First-principles data

SevenNet-l3i5 (machine-learned potential) predicts that PtNi (P-3m1) has an atomic volume of 14 Å3/atom.
PBE predicts that monoclinic CoReSi2 (P21, No. 4) has a density of states within about 0.2 eV of the Fermi energy of 0.412 states/eV per atom.